When Y₂PF₃ (Cmmm, no. 65) (under 2 GPa) is calculated with DFT (r2SCAN), the longest F bond length in the first coordination shell is 2.177 Å and the volume change is -2.981 %.
We ran DFT-PBE on HfNF (P-1, no. 2) ((001) in-plane biaxial strain of +1%) and found that its longest F bond length in the first coordination shell is 2.473 Å and its relative change in the (001) interplanar spacing is -0.661 %.
We ran DFT (LDA) on LiFeF₃ (Cmc2₁, no. 36) ((001) in-plane biaxial strain of +2.4%) and found that its longest F bond length in the first coordination shell is 2.092 Å and its relative change in the (001) interplanar spacing is -2.100 %.
When LiCoF4 (P21/c) (-3% uniaxial strain along [100]) is calculated with DFT-PBE (remark: not the ground state), the longest F bond length in the first coordination shell is 2.021 Å and the mean lateral strain ε_lat is 0.815 %.
We ran rev-vdW-DF2 on Cd2ZnF6 (Immm) (at 12 GPa) and found that its longest F bond length in the first coordination shell is 2.789 Å and its volume change is -8.543 %.
When alpha-cesium fluorosulfinate is calculated with DFT-PBEsol, the longest F bond length in the first coordination shell is 1.754 Å.
We ran r2SCAN+D3(BJ) on CuF2 (Pbca) (+0.5% uniaxial strain along [100]) and found that its longest F bond length in the first coordination shell is 1.907 Å and its mean lateral strain ε_lat is -0.207 %.
When ordered Cd₀.₅Zn₀.₅F₂ (Cmmm, no. 65) (ε_[100] = -2%, uniaxial) is calculated with DFT-PBEsol, the longest F bond length in the first coordination shell is 2.228 Å and the mean lateral strain ε_lat is 0.618 %.